| Crystal | Space group | System | Theory | Remark | Result |
|---|---|---|---|---|---|
| CaRhZn2 | Cmcm | - | HSEsol+SOC | - | density of states within about 0.4 eV of the Fermi level 0.349 states/eV per atom |
| ZrNi2Si2 | I4/mmm | Ta substituting for Zr, 1 in 5 | r²SCAN | - | density of states within about 0.4 eV of the Fermi level 0.570 states/eV per atom |
| Sc3Co2Zn3 | P31m | substitutional Al impurity at the Zn site, 1 out of 9 | vdW-DF-cx | - | density of states within about 0.4 eV of the Fermi level 0.805 states/eV per atom |
| SrAu4Zn6 | P-6m2 | - | MS-B86bl | - | density of states within about 0.4 eV of the Fermi level 0.359 states/eV per atom |
| MoNiB2 | P21/m | neutral Ni vacancy, 32-atom cell | HISS | - | density of states within about 0.4 eV of the Fermi level 0.203 states/eV per atom |
| Pd5Al3 | Pbam | substitutional Li impurity at the Al site (8-fold site), 1 out of 12 | r2SCAN+rVV10 | - | density of states within about 0.4 eV of the Fermi level 0.281 states/eV per atom |
| Ti7C3N4 | R-3m | B substituting for N (site 2 of 2), 8.33% B | HSE | - | density of states within about 0.4 eV of the Fermi level 0.232 states/eV per atom |
| BaAu11Zn | C2/m | - | AM05 | - | density of states within about 0.4 eV of the Fermi level 0.285 states/eV per atom |
| Sc4GeTe3 | Cmmm | - | HSE | - | density of states within about 0.4 eV of the Fermi level 0.389 states/eV per atom |
| Pd2AuZn | P4/mmm | neutral Au-on-Zn antisite, 32-atom cell | GGA-PBEsol | - | density of states within about 0.4 eV of the Fermi level 0.310 states/eV per atom |
| NbWS3Se | - | neutral antisite S on the Se sublattice in a sheet, 36 atoms per supercell | HSE | - | density of states within about 0.4 eV of the Fermi level 0.288 states/eV per atom |
| YNi4Sb2 | P42/mnm | - | TASK | - | density of states within about 0.4 eV of the Fermi level 0.700 states/eV per atom |
| Pd3In7 | Im-3m | substitutional Au impurity at the Pd site, 1 out of 12 | HISS | doubtful | density of states within about 0.4 eV of the Fermi level 0.170 states/eV per atom |
| TiCoSi | P-62m | substitutional Ag impurity at the Co site, 1 out of 9 | HSE | - | density of states within about 0.4 eV of the Fermi level 0.335 states/eV per atom |
| HfFe2Al | Immm | - | HSEsol | doubtful: the run may have ended in a false, metastable or unconverged electronic or spin state | density of states within about 0.4 eV of the Fermi level 0.168 states/eV per atom; spin polarisation near the Fermi level -80.00 %; largest spin moment on one atom 0.751 μB |
| ordered Hf0.75Ti0.25N | C2/m | - | r2SCAN+rVV10 | - | density of states within about 0.4 eV of the Fermi level 0.352 states/eV per atom |
| Mg3Pd4In2 | P-3m1 | neutral Pd-on-In antisite, 36-atom cell | r²SCAN | - | density of states within about 0.4 eV of the Fermi level 0.348 states/eV per atom |
| Cr3As | Pm-3n | - | OFR2 | - | density of states within about 0.4 eV of the Fermi level 0.871 states/eV per atom |
| ZnAl3 | C2/m | Cd substituting for Zn, 1 in 9 | LDA | - | density of states within about 0.4 eV of the Fermi level 0.373 states/eV per atom |
| NiAu2Zn | P4/mmm | - | HISS | doubtful | density of states within about 0.4 eV of the Fermi level 0.202 states/eV per atom |
| La2Pt3AuAl4 | P-4m2 | neutral Pt vacancy (5-fold site), 40 atoms per supercell | HSE | - | density of states within about 0.4 eV of the Fermi level 0.534 states/eV per atom |
| WRh2 | P21/m | - | r²SCAN | - | density of states within about 0.4 eV of the Fermi level 0.679 states/eV per atom |
| ordered LaNi2In0.5Ga1.5 | P-4m2 | - | GGA-PBEsol | - | density of states within about 0.4 eV of the Fermi level 0.760 states/eV per atom |
| Nb2V3Al | R-3m | neutral Al-on-Nb antisite, 24-atom cell | LDA | - | density of states within about 0.4 eV of the Fermi level 1.039 states/eV per atom |
| ZrBi | P4/nmm | neutral native Bi interstitial, 32 atoms per supercell | optB88-vdW | - | density of states within about 0.4 eV of the Fermi level 0.638 states/eV per atom |
| NiAu3 | P4/mmm | substitutional Ag impurity at the Au site (next to 12 Au), 1 out of 24 | r²SCAN | - | density of states within about 0.4 eV of the Fermi level 0.846 states/eV per atom |
| TiGa6 | P63/mmc | substitutional Nb impurity at the Ti site, 1 out of 6 | LDA | - | density of states within about 0.4 eV of the Fermi level 0.422 states/eV per atom |
| CuAl2-type Ta2Ni | - | substitutional Li impurity at the Ni site, 12.5% Li doping | r2SCAN+rVV10 | - | density of states within about 0.4 eV of the Fermi level 0.880 states/eV per atom |
| TaMnB4 | P6/mmm | substitutional Co impurity at the Mn site, 1 out of 8 | GGA-PBEsol | - | density of states within about 0.4 eV of the Fermi level 0.309 states/eV per atom; spin polarisation near the Fermi level 1.59 %; net spin moment of the cell 3.162 μB; largest spin moment on one atom 1.991 μB |
| CaInGe | P63/mmc | Ta substituting for Ca (next to 6 Ge), 1 in 12 | HSE | - | density of states within about 0.4 eV of the Fermi level 0.240 states/eV per atom |
| Ca2Ir3ZnGa4 | P-4m2 | - | HSE | - | density of states within about 0.4 eV of the Fermi level 0.374 states/eV per atom |
| Ca2Pt5P2 | P4/mmm | - | r2SCAN+SOC | - | density of states within about 0.4 eV of the Fermi level 0.316 states/eV per atom |